Formula	Space group	Method	Energy of formation [eV per atom]
Ta2InC	P6_3/mmc, hexagonal	DFT (r2SCAN)	-0.5
Hg12Cd11NiO24	C2/m, monoclinic	DFT (r2SCAN)	-0.8
AuCu3-type YIn3	Pm-3m	DFT (PBEsol)	-0.5
HfRh3B	Pm-3m	DFT (PBEsol)	-0.8